Relaxed structures from a DFT study of interstitial H near the interface of SiO2 on the polar faces of 4H-SiC

They can include metastable forms and reference structures, such as a clean host or a free molecule. Learned potentials proposed many of the starting structures, and made any amorphous part.

A periodic cell (C182H17O126Si240, charge -1), relaxed in HSE06:
565
Lattice="10.6704 11.089 0 -11.524 11.089 0 -0.8096 0.6209 25.9901" pbc="T T T"
C 4.072 4.65 0.515
C 3.628 15.71 0.517
C 2.745 18.709 0.641
C -1.145 3.039 0.651
C 0.991 5.312 0.741
C -4.942 6.845 0.715
C 6.171 6.87 0.743
C 3.163 7.626 0.665
C -2.826 9.03 0.711
C -6.581 12.73 0.662
C 4.498 12.706 0.672
C 0.539 16.39 0.748
C 1.885 2.377 0.755
C -1.903 6.056 0.787
C 0.181 8.287 0.823
C 8.284 9.035 0.787
C -5.787 9.812 0.797
C 5.314 9.797 0.836
C -8.766 10.564 0.777
C 2.308 10.564 0.81
C -0.677 11.201 0.791
C 10.446 11.19 0.794
C -3.559 12.134 0.752
C 1.456 13.467 0.791
C -1.509 14.14 0.815
C 6.589 14.937 0.789
C -4.486 14.981 0.802
C -2.342 17.156 0.83
C -0.237 19.376 0.838
C 7.46 11.969 0.885
Si 2.76 5.854 1.208
Si -7.899 13.994 1.234
Si 2.326 16.934 1.182
Si 0.564 3.563 1.325
Si -2.375 4.296 1.348
Si -3.238 7.308 1.341
Si -6.217 8.076 1.343
Si -4.062 10.323 1.287
Si 6.22 13.172 1.343
Si 3.207 13.971 1.256
Si -5.778 16.226 1.315
Si 5.311 16.186 1.303
Si -0.226 6.577 1.448
Si 4.88 8.083 1.372
Si 1.889 8.818 1.375
Si -1.119 9.495 1.392
Si 7.028 10.321 1.406
Si -7.056 11.044 1.375
Si 4.045 11.033 1.389
Si -10.067 11.749 1.398
Si 1.026 11.753 1.418
Si 9.103 12.417 1.385
Si -4.924 13.267 1.37
Si 0.181 14.668 1.409
Si -2.784 15.411 1.414
Si -3.659 18.421 1.394
Si 1.474 19.908 1.358
Si -1.535 20.593 1.419
Si -1.892 12.453 1.52
Si -0.652 17.676 1.46
C 2.753 5.836 3.147
C 2.322 16.927 3.135
C 0.601 3.599 3.224
C -2.364 4.342 3.238
C -3.22 7.308 3.228
C -6.219 8.066 3.225
C -4.062 10.307 3.203
C -7.906 13.985 3.163
C 3.189 13.981 3.182
C -5.795 16.196 3.215
C 5.296 16.19 3.203
C 1.482 19.892 3.246
C -0.226 6.564 3.297
C 4.873 8.057 3.254
C 1.901 8.799 3.257
C -1.1 9.515 3.272
C 7.015 10.25 3.303
C -7.058 11.034 3.252
C 4.033 11.026 3.269
C -10.05 11.754 3.274
C 1.036 11.754 3.289
C 9.178 12.476 3.286
C -4.93 13.237 3.253
C 6.149 13.232 3.26
C 0.19 14.696 3.284
C -2.788 15.44 3.284
C -0.652 17.658 3.311
C -3.648 18.396 3.274
C -1.519 20.608 3.294
C -1.923 12.473 3.352
Si 2.324 4.114 3.807
Si -3.659 5.577 3.841
Si 4.445 6.332 3.845
Si -4.504 8.561 3.834
Si -6.219 14.473 3.849
Si 1.916 15.209 3.832
Si 4.022 17.421 3.826
Si 0.189 1.887 3.896
Si -0.664 4.828 3.874
Si 1.493 7.064 3.861
Si -1.519 7.795 3.89
Si 6.585 8.546 3.896
Si -7.489 9.303 3.871
Si 3.606 9.3 3.886
Si 0.615 10.021 3.895
Si -2.373 10.745 3.908
Si 8.719 10.758 3.902
Si -5.353 11.513 3.87
Si 5.748 11.507 3.889
Si -8.341 12.265 3.86
Si 2.76 12.262 3.872
Si -0.219 12.983 3.938
Si -3.227 13.718 3.903
Si 7.868 13.699 3.866
Si 4.886 14.461 3.852
Si -1.08 15.932 3.908
Si -4.085 16.677 3.875
Si 1.07 18.159 3.859
Si -1.945 18.894 3.912
Si 0.192 21.115 3.893
C 2.333 4.116 5.725
C -3.656 5.588 5.738
C 4.449 6.334 5.745
C -4.508 8.559 5.735
C -6.216 14.465 5.749
C 1.915 15.212 5.743
C 4.025 17.428 5.731
C 0.198 1.893 5.785
C -0.659 4.841 5.76
C 1.489 7.067 5.754
C -1.516 7.801 5.772
C 6.583 8.543 5.783
C -7.489 9.3 5.766
C 3.605 9.297 5.779
C 0.617 10.024 5.786
C -2.376 10.749 5.786
C 8.726 10.755 5.791
C -5.355 11.501 5.76
C 5.736 11.5 5.78
C -8.34 12.258 5.763
C 2.755 12.258 5.773
C -0.229 12.984 5.809
C -3.23 13.716 5.781
C 7.869 13.714 5.763
C 4.88 14.467 5.756
C -1.083 15.936 5.784
C -4.084 16.676 5.765
C 1.066 18.159 5.755
C -1.942 18.893 5.792
C 0.197 21.115 5.786
Si 0.633 3.619 6.371
Si -2.373 4.35 6.362
Si 2.756 5.833 6.381
Si -0.221 6.568 6.365
Si -3.236 7.317 6.357
Si -6.213 8.061 6.37
Si 4.879 8.056 6.392
Si 1.905 8.791 6.395
Si -1.09 9.524 6.4
Si -4.085 10.27 6.395
Si 7.014 10.271 6.403
Si -7.062 11.023 6.391
Si 4.036 11.022 6.402
Si -10.046 11.758 6.399
Si 1.054 11.754 6.409
Si -1.948 12.479 6.39
Si 9.15 12.483 6.381
Si -4.942 13.222 6.379
Si 6.159 13.223 6.377
Si -7.918 13.977 6.383
Si 3.186 13.979 6.393
Si 0.213 14.716 6.387
Si -2.798 15.445 6.382
Si -5.798 16.193 6.369
Si 5.302 16.194 6.358
Si 2.336 16.93 6.385
Si -0.643 17.666 6.379
Si -3.661 18.407 6.384
Si 1.481 19.885 6.393
Si -1.515 20.622 6.405
C -2.369 4.354 8.246
C -0.216 6.577 8.242
C -3.239 7.328 8.234
C -5.8 16.197 8.25
C 5.299 16.2 8.244
C 0.641 3.625 8.253
C 2.755 5.836 8.28
C -6.212 8.062 8.267
C 4.881 8.06 8.281
C -9.19 8.795 8.285
C 1.904 8.793 8.284
C -1.09 9.531 8.282
C -4.087 10.276 8.286
C 7.014 10.277 8.297
C -7.065 11.019 8.288
C 4.032 11.018 8.296
C -10.047 11.759 8.292
C 1.051 11.756 8.296
C -1.95 12.477 8.259
C 9.149 12.479 8.258
C -4.946 13.213 8.261
C 6.154 13.214 8.264
C -7.914 13.973 8.283
C 3.186 13.973 8.29
C 0.218 14.717 8.263
C -2.793 15.444 8.258
C 2.333 16.93 8.283
C -0.638 17.67 8.255
C -3.661 18.417 8.255
C -1.514 20.623 8.291
Si -1.06 3.103 8.845
Si -1.938 6.11 8.819
Si -1.484 14.192 8.848
Si -4.534 14.943 8.836
Si 6.564 14.944 8.834
Si -2.359 17.202 8.832
Si 1.049 5.341 8.906
Si -4.935 6.828 8.888
Si -7.909 7.564 8.918
Si 3.184 7.56 8.917
Si 0.194 8.295 8.896
Si -2.805 9.041 8.898
Si -5.792 9.78 8.921
Si 5.308 9.783 8.927
Si -8.768 10.522 8.914
Si 2.331 10.52 8.916
Si -11.764 11.266 8.908
Si -0.667 11.262 8.904
Si -3.654 12.003 8.912
Si 7.447 12.006 8.917
Si -6.645 12.739 8.937
Si 4.457 12.74 8.941
Si -9.618 13.489 8.92
Si 1.483 13.489 8.923
Si -7.494 15.694 8.916
Si 3.608 15.696 8.918
Si 0.628 16.436 8.914
Si -5.361 17.917 8.894
Si -0.23 19.39 8.905
Si -3.229 20.135 8.912
C -1.046 3.092 10.706
C -1.937 6.119 10.668
C -1.472 14.181 10.706
C -4.542 14.934 10.684
C 6.554 14.936 10.686
C -2.36 17.209 10.678
C 1.049 5.341 10.816
C -4.934 6.828 10.786
C -7.905 7.567 10.824
C 3.191 7.564 10.819
C 0.191 8.292 10.785
C -2.807 9.042 10.791
C -5.791 9.78 10.826
C 5.308 9.784 10.83
C -8.772 10.523 10.803
C 2.328 10.523 10.802
C -11.767 11.274 10.8
C -0.672 11.272 10.791
C -3.651 12.008 10.818
C 7.45 12.012 10.829
C -9.618 13.498 10.826
C 1.48 13.501 10.824
C -7.488 15.696 10.821
C 3.611 15.699 10.824
C 0.626 16.434 10.821
C -5.358 17.917 10.787
C -0.235 19.385 10.795
C -3.232 20.136 10.807
C -6.647 12.737 10.865
C 4.452 12.74 10.869
Si -2.367 4.353 11.088
Si -2.793 15.442 11.088
Si -5.327 5.091 11.39
Si 2.762 5.842 11.449
Si -0.261 6.559 11.39
Si -3.217 7.296 11.384
Si -9.202 8.799 11.419
Si 1.894 8.797 11.408
Si -1.089 9.539 11.383
Si -4.08 10.277 11.433
Si 7.015 10.284 11.449
Si -10.054 11.764 11.404
Si 1.043 11.766 11.392
Si -1.943 12.512 11.441
Si -4.921 13.251 11.444
Si 0.176 14.714 11.448
Si -5.754 16.18 11.383
Si -0.685 17.651 11.4
Si -3.643 18.388 11.39
Si -1.513 20.633 11.398
Si -1.512 1.426 11.453
Si 0.601 3.62 11.451
Si -6.198 8.057 11.467
Si 4.9 8.059 11.458
Si -7.078 10.996 11.478
Si 4.023 11 11.48
Si 6.177 13.253 11.453
Si -7.925 13.988 11.495
Si 3.172 13.992 11.495
Si 2.339 16.933 11.457
C -2.36 4.338 12.812
C -2.788 15.428 12.81
C -1.088 9.555 13.248
C 1.044 11.772 13.243
C -5.281 5.078 13.272
C -0.288 6.531 13.291
C -3.198 7.267 13.279
C -9.222 8.796 13.293
C 1.876 8.797 13.279
C -4.08 10.278 13.321
C 7.011 10.287 13.342
C -10.049 11.767 13.261
C -5.708 16.169 13.259
C -0.715 17.623 13.301
C -3.626 18.358 13.284
C -1.511 20.648 13.268
C -1.516 1.453 13.43
C 0.563 3.626 13.402
C 2.783 5.859 13.353
C -6.18 8.05 13.412
C 4.918 8.056 13.393
C -7.079 10.978 13.402
C 4.019 10.986 13.404
C -1.951 12.54 13.408
C -4.905 13.265 13.374
C 6.192 13.268 13.385
C 0.134 14.722 13.393
C 2.358 16.949 13.365
C -7.941 14.009 13.456
C 3.151 14.014 13.453
Si -0.905 4.792 13.838
Si -3.46 5.435 13.789
Si -1.504 7.815 13.84
Si 0.611 10.049 13.85
Si -1.334 15.883 13.837
Si -3.889 16.525 13.785
Si -2.743 2.882 13.871
Si -6.539 6.292 13.937
Si 4.556 6.3 13.911
Si 1.418 7.074 13.884
Si -10.482 10.047 13.882
Si -2.37 10.774 13.917
Si 8.725 10.776 13.933
Si 2.728 12.242 13.944
Si -3.172 13.969 13.863
Si 0.992 18.161 13.896
Si -1.933 18.905 13.85
Si 0.224 1.874 13.986
Si 2.247 4.194 14.028
Si -4.435 8.525 13.956
Si 6.659 8.527 13.958
Si -7.545 9.212 14.035
Si 3.555 9.219 14.013
Si -5.355 11.517 13.959
Si 5.734 11.53 13.994
Si -8.364 12.236 13.957
Si -0.216 12.972 13.952
Si -6.174 14.504 13.951
Si 4.916 14.501 13.96
Si 1.814 15.286 14.04
C -2.377 4.407 15.128
C -2.806 15.491 15.125
H 1.252 7.151 15.331
H 0.831 18.235 15.343
O 4.815 6.169 15.537
O -1.56 7.95 15.47
O -10.429 10.218 15.526
O 0.648 10.231 15.485
O -2.364 10.515 15.548
O -1.998 19.037 15.48
O 0.429 1.662 15.646
O 1.998 4.475 15.643
O -6.287 6.141 15.566
O -4.107 8.564 15.585
O 6.979 8.559 15.587
O 3.346 8.948 15.626
O 8.725 10.513 15.562
O -5.451 11.532 15.576
O 5.604 11.592 15.615
O -8.572 12.118 15.586
O 2.502 12.14 15.571
O -0.037 12.775 15.606
O -5.993 14.722 15.579
O 5.062 14.694 15.593
O -7.781 8.934 15.651
O 1.555 15.573 15.657
Si -2.613 9.007 16.12
Si -3.054 20.094 16.13
H -2.392 4.448 16.213
Si -9.997 11.637 16.214
Si 1.059 11.662 16.151
H -2.823 15.532 16.21
Si -6.319 16.01 16.502
Si 4.746 15.97 16.536
O 2.481 6.748 17.034
H -0.705 1.768 17.057
Si 2.424 5.142 17.062
Si -8.039 8.246 17.113
Si 3.038 8.269 17.077
Si -5.303 11.847 17.138
H -1.14 12.899 17.084
Si 1.96 16.218 17.098
O 2.009 17.835 17.09
Si 5.791 11.84 17.195
O -4.08 12.883 17.319
O 7.004 12.887 17.38
O 3.433 15.648 17.413
O -7.627 15.655 17.377
O -5.245 16.388 17.64
O -4.84 5.182 17.689
O -2.366 8.955 17.691
O 1.115 11.537 17.741
O -6.638 12.56 17.727
O -2.798 20.041 17.696
O -6.585 8.203 17.802
O 6.117 10.387 17.839
O -9.875 11.499 17.814
O -1.081 1.543 17.917
O 4.442 8.281 17.86
O 1.903 9.074 17.895
O -5.04 10.418 17.865
O 4.47 12.458 17.915
O -1.52 12.694 17.946
O -9.038 9.097 18.061
O 1.534 4.632 18.305
O 1.064 15.678 18.331
Si -2.934 13.293 18.381
Si 8.204 13.269 18.394
O -2.326 3.802 18.489
O -2.833 14.915 18.509
Si -5.539 9.084 18.642
O -2.18 6.495 18.692
Si 5.55 9.118 18.674
Si 1.34 10.306 18.778
O -2.587 17.615 18.758
Si -2.735 7.996 18.935
Si -9.63 10.327 18.934
O -4.343 8.077 19.038
Si -3.174 19.117 18.961
O 6.735 8.082 19.052
Si -6.954 13.323 19.124
Si -5.649 16.142 19.232
Si -5.216 4.948 19.29
Si 4.091 13.23 19.3
O -8.503 13.74 19.262
O 2.544 13.699 19.298
O -6.008 14.579 19.386
Si -2.382 5.085 19.475
O -0.063 10.024 19.509
O 5.051 14.493 19.52
Si -2.846 16.196 19.505
Si 1.946 3.783 19.634
Si 1.442 14.805 19.66
H -6.719 17.021 19.689
O -0.365 21.118 19.657
O -3.369 12.601 19.777
O 7.828 12.619 19.821
H 4.414 16.95 19.755
O 2.411 10.647 19.914
O -6.242 9.574 19.996
O 4.887 9.666 20.016
O -3.854 5.174 20.138
O -8.591 10.677 20.147
O -4.325 16.349 20.14
O 0.598 3.09 20.179
O 0.079 14.113 20.195
O -2.09 8.589 20.279
O -6.561 12.267 20.269
O -2.53 19.768 20.275
O 4.339 12.216 20.531
O -1.262 4.922 20.62
Si 3.836 10.683 20.684
Si -7.047 10.788 20.667
O -1.761 15.952 20.666
O 2.521 4.755 20.827
Si -1.038 9.716 20.753
Si -1.438 20.816 20.831
O 1.99 15.756 20.882
Si -0.421 3.706 21.284
O -1.877 10.996 21.27
O 9.309 11.045 21.348
Si -2.867 12.277 21.27
Si 8.362 12.363 21.318
Si -0.955 14.699 21.305
O 1.152 6.806 21.73
O -1.994 13.559 21.749
O -1.402 2.542 21.755
O 0.617 17.786 21.787
O -0.157 9.115 21.97
Si 1.762 5.358 22.137
O -0.671 20.1 22.063
O 3.776 10.157 22.177
O -6.597 10.718 22.22
O -4.184 12.036 22.197
Si 1.221 16.335 22.192
O 7.062 12.26 22.271
O 0.526 4.337 22.451
O -0.023 15.308 22.5
Si 0.282 7.76 22.707
Si -0.241 18.733 22.78
H 3.283 10.528 22.911
Si -5.476 11.546 23.066
O -1.044 6.97 23.204
O -1.564 17.895 23.24
O 2.64 5.589 23.474
O 2.106 16.571 23.524
Si 6.337 12.461 23.718
O 4.725 12.563 23.826
O -6.27 12.696 23.844
O -1.9 4.566 23.935
O 1.194 8.043 24.008
O -2.694 15.555 24.139
O 0.719 19.029 24.053
O 3.705 14.775 24.245
O -6.024 5.987 24.324
O -7.161 8.177 24.287
O -4.421 8.245 24.315
O 3.935 8.199 24.335
O 6.6 8.464 24.331
O -4.938 10.65 24.284
O -11.042 11.293 24.339
O 6.912 13.875 24.307
O -7.379 14.829 24.255
O -1.387 1.95 24.357
Si -1.361 6 24.448
O -8.684 10.123 24.363
O 2.432 10.179 24.438
O -2.394 10.391 24.358
O 6.499 11.031 24.436
O 0.001 11.234 24.378
O -8.853 12.685 24.382
O 2.172 12.696 24.398
O -1.753 13.127 24.352
O -6.382 17.14 24.352
O -2.657 21.346 24.432
Si -1.96 16.985 24.508
Si 3.258 16.247 24.626
Si -7.788 16.319 24.618
Si -2.273 3.243 24.806
Si -5.781 7.504 24.842
Si -8.651 8.567 24.785
Si 2.461 8.6 24.824
Si -3.789 9.68 24.848
Si -7.415 13.326 24.769
Si 3.644 13.283 24.785
Si 5.34 7.584 24.873
Si 7.375 9.791 24.934
Si -9.557 11.339 24.928
Si -1.467 11.632 24.921
Si 9.69 11.59 24.945
Si 1.486 11.357 24.976
Si -2.719 14.215 25.082
O 0.026 5.829 25.295
O -2.506 6.73 25.344
O -0.555 16.785 25.328
O -4.064 13.228 25.368
O -3.031 17.852 25.376
H 1.015 2.973 25.649
H -0.638 8.869 25.718
H -6.626 10.445 25.695
H 4.543 10.463 25.733
H 0.563 14.094 25.687
H 5.806 15.527 25.686
H -5.261 15.595 25.699
H -1.085 19.959 25.735
